Computed values

Formula & Case & Functional & Remark & Result \\
\hline
In-Ga-Zn oxide (amorphous, 5:1:6 metal atomic ratio) & Zn atom (bonded to 4 O; 3.48 Å from the defect) at an O vacancy holding one H (charge -1; as H on metal; the missing O was bonded to 2 In and 2 Zn; nearest metals Zn at 2.0 Å, In at 2.0 Å, Zn at 2.2 Å, In at 2.4 Å and Zn at 3.1 Å) & LAK on r2SCAN geometries & such values missed their lab check; a learned potential made the glass; it may ionize in a larger cell; metals trap two of the electrons, and in HSE06 such forms are almost never as stable as charge +1; the sign means little, as η is near 1 & ⁶⁷Zn C_Q 18.1 MHz \\
monoclinic HfO$_2$ & H-W pair ($\mathrm{H_{i}}$–$\mathrm{W_{Hf}}$), net spin 1 μB at charge -2 and 0 μB at charge -3 & hybrid DFT (HSE06) & such energies were too low in their lab check & vertical excitation energy from the defect level to the CBM, initial charge state -3 1.40 eV \\